Crystal; Symmetry; Case; Functional; Remark; Result
Fe2WMoS8; Imm2; -; HSE06+D3(BJ); -; computed band gap 0.0 eV
β-ZrSi; -; uniaxial strain ε = -3% along [001]; HSE06; -; "electronic DOS in a window of about ±0.2 eV centered on the Fermi energy 0.219 states/eV per atom; mean magnitude of the group velocity on the Fermi surface 5.898 10⁵ m/s; strain energy Es 9.689 meV per atom; applied uniaxial stress (σ > 0 for tension) -6.233 GPa"
MnSrBaSbO₆; F4̄3m; -; PBEsol+DMFT; -; "maximum long-time d-shell magnetic moment in the paramagnetic phase 3.835 Bohr magnetons; largest instantaneous d-electron local moment 3.942 Bohr magnetons"
C3H5NSe2; P-1; -; rVV10; without LO-TO splitting; highest phonon wavenumber at q = 0 (without LO–TO splitting) 3103 1/cm
TaNa₃Se₄; I4̄2m; -; SCAN0; -; computed band gap 4.1 eV
NiPdFe₃Mn₃; Cmcm; P = 3 GPa; r²SCAN; -; computed band gap 0.0 eV
Zn₃Au₅; P4/mmm; P = 10 GPa; r²SCAN; -; "unit-cell edge length a 3.158 angstrom; c 12.15 angstrom; crystal density 16.18 g/cm³; average nearest-neighbor distance 2.643 angstrom; distance from gold to the closest atom in its first coordination shell 2.629 angstrom; distance from gold to the furthest atom in its first coordination sphere 3.198 angstrom"
Bi₂Ge₃O₉; P6₃/m; biaxially strained by -3.6% in the (112̄0) plane; r²SCAN0; -; computed band gap 5.5 eV
C54 TiGe2; Fddd; +1% biaxial strain in the (010) plane, other dimensions held; PBEsol; -; "electronic DOS in a window of about ±0.2 eV centered on the Fermi energy 0.371 states/eV per atom; strain energy Es 3.529 meV per atom; mean in-plane stress σ∥ (positive = tensile) 3.556 GPa"
Mo₅Al; Cmmm; -; PBEsol; -; Debye temperature derived from elastic moduli 432.5 K
Al₃PtFe₂; P4/mmm; uniaxial strain ε = -1% along [100]; PET-OMat-S (machine-learned potential); -; atomic volume 13 A^3/atom
SnIn₃Au₂Pd₂; Pmm2; -; PBEsol; -; electronic DOS in a window of about ±0.2 eV centered on the Fermi energy 0.331 states/eV per atom
BiNa₂RbHg₃As; P3m1; -; PET-MAD-S 1.6 (machine-learned potential); -; formation energy from the elements -0.2 eV atom⁻¹
Zr₂BN; Cmcm; -; HSE06; -; formation energy from the elements -1.4 eV atom⁻¹
MoCrO₆; P4/mmm; -; r²SCAN; -; "unit-cell edge length a 3.716 angstrom; c 7.370 angstrom; crystal density 3.981 g/cm³; average nearest-neighbor distance 1.833 angstrom"
Ag2Ni5; I4/mmm; -; PBEsol; without LO-TO splitting; highest phonon wavenumber at q = 0 (without LO–TO splitting) 277 1/cm